Calculated properties

LaTiPt2Zn in I-4m2, (100) surface, 4.0 Å film / GGA-PBEsol / workfunction: 3.83 eV
Zr$_6$CO$_2$ in P-31m, (10-10) surface plane, 9.7 Å film / r²SCAN+rVV10 / workfunction: 3.17 eV